Within r2SCAN, a substitutional Mo impurity at the Mn site in TiW2Mn (P4/nmm, tetragonal) (dopant: Mo, 12.5%) is found to have a length of lattice vector a of 4.359 Å, a unit-cell edge length c of 6.202 Å, an average bond length at the dopant site (8 nearest neighbors) of 2.665 Å and a relative change in volume per atom of 1.043 %.

Within PBEsol, TaRuFeAl (F-43m) is found to have a lowest q = 0 optical phonon frequency ν_opt (minus sign if imaginary) of 189.8 cm⁻¹.

A substitutional Al impurity at the Ge site (site 3 of 3) in Sr2Pt3AgGe4 (C222, orthorhombic) (substitution level 1/12) was studied in PBEsol, where its substitutional energy equals -0.1 eV.

Within HSE06, a (100)-oriented surface of SrV3O8 (C2/m, monoclinic) (12.9 Å thin film) is found to have a maximum local spin moment of 0.823 Bohr magnetons.

A substitutional Sb impurity at the Si site (next to 1 Mo, 5 Si and 4 W) in TaW2Mo2Si10 (I4/mmm, tetragonal) (dopant: Sb, 10%) was studied in r2SCAN, where its length of lattice vector a equals 3.261 Å, its unit-cell edge length c equals 40.29 Å, its average bond length at the dopant site (10 nearest neighbors) equals 2.837 Å and its relative change in volume per atom equals 5.058 %.

Within r2SCAN, a neutral F-site vacancy in KCdCO3F (P-6c2, hexagonal) (42-atom cell, μi = μi(pure element)) is found to have an E_f of 5.4 eV.

Within HISS, Ti2C (dititanium carbide) (I4_1/amd, tetragonal) is found to have an electronic density of states near the Fermi level (within about 0.4 eV) of 0.355 states/eV per atom.

Within BLYP, a neutral F interstitial in CsRbTeF6 (P3, trigonal) (27-atom cell, μi = μi(pure element)) (remark: doubtful: it includes the strain energy of another functional's geometry) is found to have an E_f of -0.2 eV.

Ca2ScCuO6 (Fm-3m, cubic) was studied in PBEsol, where its electronic density of states near the Fermi level (within about 0.4 eV) equals 0.466 states/eV per atom and its maximum zone-centre vibrational frequency of the computational cell equals 763.4 cm⁻¹.

A (10-10)-oriented surface of MnCu4In (P6_3mc, hexagonal) (8.4 Å thin film) was studied in HSE12, where its electronic density of states near the Fermi level (within about 0.2 eV) equals 0.304 states/eV per atom and its spin polarization around the Fermi energy equals -3.59 %.

Within r2SCAN, a neutral Se-site vacancy (4-fold site) in PbCdZn6Se8 (P-42m, tetragonal) (32-atom cell, μi = μi(pure element)) is found to have an E_f of 3.1 eV.

A (11-20)-oriented surface of TlCdSbBr6 (P312, trigonal) (10.7 Å thin film) was studied in PBEsol, where its E_vac − E_CBM equals 4.0 eV.